First-principles data

We ran r²SCAN+rVV10 on one N atom on free-standing graphene with a four-atom hole (one C and its three neighbours) (where it lands) (remark: bonds of the sheet break open) and found that its out-of-plane distance from the sheet's midplane is 0.00 Å, its N Bader charge is -1.31 e, its magnetic moment on N within the projector augmented-wave sphere is 0.00 μ_B, its shortest distance between the guest N and the C atoms of the sheet is 1.33 Å, its largest atomic shift in the 2D host lattice is 0.29 Å and its total m_spin is 0.00 μ_B.